DFT results

We ran PET-MAD-S 1.6 (machine-learned potential) on rhombohedral Sc<sub>4</sub>Au<sub>3</sub>Sn in R-3m and found that its compression modulus is 89 GPa.

We ran PBEsol on BaLaNO in Pca21 and found that its compression modulus is 59 GPa.

When tetragonal Pt<sub>8</sub>Ge in I4/mmm is calculated with PET-MAD-S 1.6 (machine-learned potential), the compression modulus is 207 GPa.

When Ga2InB3AsSb5 in Pmm2 is calculated with PET-OMAD-S (machine-learned potential), the compression modulus is 69 GPa.